{"compound": "Ca2Pd2Ag", "space_group": "Immm", "system": "(001) surface", "method": "r2SCAN", "adsorption energy of OH by r2SCAN [eV]": -1.96, "adsorption energy of OOH by r2SCAN [eV]": 1.22, "adsorption energy of OH less that of OOH by r2SCAN [eV]": -3.179}
{"compound": "Lu1 Na1 O6 Ti2", "space_group": "Pmn21, no. 31", "method": "G0W0 with spin-orbit coupling", "computed band gap [eV]": 4.38}
{"compound": "C1 Nb1 Ta1", "space_group": "P3m1, no. 156", "method": "r2SCAN", "shear modulus [GPa]": 129, "Young's modulus [GPa]": 330}
{"compound": "NiSn(BO3)2", "space_group": "P2/c", "method": "r²SCAN+U", "largest atomic moment [μB]": 1.73, "magnetisation [T]": 0.00, "lead of parallel spins over the best other order [meV per magnetic atom]": -4}